Calculated properties

At the r²SCAN level, SiGeBi2Te6 (P31m) (remark: doubtful: it includes the strain energy of another functional's geometry) shows a formation energy per atom of -0.21 eV per atom.
At the r²SCAN level, Sc2Mo2BC2 (P1, No. 1) shows a formation energy per atom of -0.46 eV per atom.
At the GGA-PBEsol level, TaNbO5 (Pmc2_1, No. 26) shows a formation energy per atom of -2.75 eV per atom.
According to LDA, CaCu2As2 (P4/nmm, No. 129) (remark: doubtful: it includes the strain energy of another functional's geometry) has a formation energy per atom of -0.54 eV per atom.
According to PET-MAD-S 1.6 (machine-learned potential), Mg2GeSe4 (Fd-3m) has a formation energy per atom of -0.89 eV per atom.
At the r²SCAN level, AgCu (P4/mmm) shows a formation energy per atom of 0.04 eV per atom.
At the LDA level, ordered FeGa0.25Al0.75 (Pmmm, No. 47) (remark: doubtful: it includes the strain energy of another functional's geometry) shows a formation energy per atom of -0.35 eV per atom.
According to GGA-PBEsol, CsRbIn2As2O (Cm, No. 8) has a formation energy per atom of -0.76 eV per atom.